Computed values

Calculations on the (100) facet of umangite (Cu₃Se₂) (9.4 Å film) with r²SCAN yield a vacuum work function of 5.66 eV. With GGA-PBE, we obtain for a thin (001)-oriented layer of MoNi (about 11 Å thick ({001} on the underlying tetragonal axes)) a vacuum work function of 4.22 eV. With PW91, we obtain for HfTi₂ (112̄0) (P6̄m2) (7.0 Å film) a vacuum work function of 3.77 eV. Calculations on Mo₂Fe (001) (Fmmm) (19.3 Å film) with GGA-PBE yield a vacuum work function of 4.93 eV. Calculations on CuIn₂ (010) (C2/m) (5.3 Å film) with LDA yield a vacuum work function of 4.28 eV. Calculations on a sheet of ZrTe2 (P-3m1) (1 layer) with PBE+D3(BJ) yield a vacuum work function of 4.84 eV. With GGA-PBE, we obtain for the (001) surface of FeSi-type RuSi (P213) (16.6 Å film) a vacuum work function of 4.69 eV. With GGA-PBE, we obtain for the (010) surface of AuAl (P21/m) (8.7 Å film) a vacuum work function of 4.20 eV.